DFT results

r2SCAN+D3(BJ) run on HfTi2S6 (C2/m), on the lattice of HfZr2S6 (remark: doubtful) finished: average electron effective mass = 1.15 m0
r2SCAN+D3(BJ)-ATM run on tetragonal lutetium pyrogermanate finished: average electron effective mass = 0.41 m0
DFT (LDA) run on C7H7IN2O (P-1) finished: average electron effective mass = 2.97 m0
revTPSS run on CuGa2PS2 (I-4m2) finished: average electron effective mass = 0.14 m0
DFT-r2SCAN run on lanthanum stannate pyrochlore, -1% uniaxial strain along [001] finished: average electron effective mass = 0.36 m0
DFT-PBEsol run on anticotunnite lithium oxide, at 12 GPa finished: average electron effective mass = 0.95 m0
rev-vdW-DF2 run on MoS3 (Pnma), +1.2% biaxial strain in the (001) plane finished: average electron effective mass = 1.16 m0
rev-vdW-DF2 run on ZrSn2PtS8 (P3m1), +1% uniaxial strain along [1-100] (remark: doubtful) finished: average electron effective mass = 0.61 m0
rev-vdW-DF2 run on TaOBr2I (C2/m) (remark: doubtful) finished: average electron effective mass = 2.57 m0
r2SCAN+rVV10 run on HfZrTiO6 (P3m1) finished: average electron effective mass = 2.14 m0
DFT-HSE06 run on Ag2 Be1 S1 Si1 Te3 (P1) (remark: doubtful) finished: average electron effective mass = 0.20 m0
r2SCAN+D3(BJ) run on C1 Cl3 F3 Si1 (C2/m), +2.4% uniaxial strain along [100] finished: average electron effective mass = 2.10 m0
DFT-HSE06 run on Na2CdBr4 (Cmmm), -1.5% uniaxial strain along [001] finished: average electron effective mass = 0.37 m0
r2SCAN+D3(BJ) run on C7H8O2Te (P-1), at 1 GPa finished: average electron effective mass = 1.94 m0
EV93 run on Al2 Ga1 P3 (Cc), +2% uniaxial strain along [100] finished: average electron effective mass = 0.40 m0
GLLB-SC run on Ba1 Pb2 Te3 (P-3m1), -1% biaxial strain in the (0001) plane finished: average electron effective mass = 0.22 m0
GFN1-xTB (tight binding) run on O8 Sn1 Ti3 (P2), +1.5% uniaxial strain along [100] finished: average electron effective mass = 2.62 m0
DFT-PBEsol run on Mg6Te5Se (C2/m) (remark: doubtful) finished: average electron effective mass = 0.22 m0
DFT-PBEsol run on Ge2 O5 Sc2 (P-3m1) finished: average electron effective mass = 0.57 m0
DFT-HSE06 run on Al1 Au1 O2 (Pna21), on the lattice of AgAlO2 finished: average electron effective mass = 0.66 m0
DFT-PBEsol run on Br6 Cd2 Sr1 (C2/m) finished: average electron effective mass = 0.33 m0
AM05 run on Ac2 Al1 Cr1 O6 (P4/mmm) (remark: not the ground state) finished: average electron effective mass = 0.66 m0
DFT-r2SCAN run on ilmenite-type ZnSiO3 (R-3), +2.4% uniaxial strain along [0001] finished: average electron effective mass = 0.36 m0
DFT-PBEsol run on calcium squarate (I41/amd), -1.6% uniaxial strain along [100] finished: average electron effective mass = 2.10 m0
HISS run on Mg3 S1 Te4 Zn2 (R3m) finished: average electron effective mass = 0.25 m0
DFT-r2SCAN run on Hg2 Pb3 S5 (C2/m) finished: average electron effective mass = 0.20 m0
DFT-PBEsol run on Ba5 Hf4 O13 (I4/mmm), -2% uniaxial strain along [001] finished: average electron effective mass = 0.48 m0
DFT-HSE06 run on tetragonal lead titanate, +1.5% shear strain between [110] and [001] (remark: doubtful) finished: average electron effective mass = 1.01 m0
DFT-PBEsol run on Hf2 S3 Se3 Ti1 (R3) (remark: doubtful: the gap is so narrow that the bands may be inverted) finished: average electron effective mass = 0.59 m0
DFT-HSE06 run on Ba1 H5 Rh1 Sr1 (Imm2), -2.4% uniaxial strain along [100] finished: average electron effective mass = 0.61 m0
r2SCAN+D3(BJ) run on S7 Se1 Sn2 Ti2 (P3m1) (remark: doubtful: the gap is so narrow that the bands may be inverted) finished: average electron effective mass = 1.09 m0
DFT-PBEsol run on Al5 B2 P7 (R3m), at 6 GPa finished: average electron effective mass = 0.35 m0